Simulation summary

compound  symmetry  case  theory  magnetic moment [μB per atom]
MnFeNi$_6$  P4/mmm  -  DFT (PBE)  1.21
Mn$_2$SSe  P$\bar{6}$m2  +2% uniaxial strain along [1-100]  DFT (LDA)  0.00
Cr$_2$MoO$_9$  Cmmm  on the lattice of W2MoO9  TPSS  0.03
YFO (YFeO$_3$)  R$\bar{3}$c  -  DFT (LDA)  0.20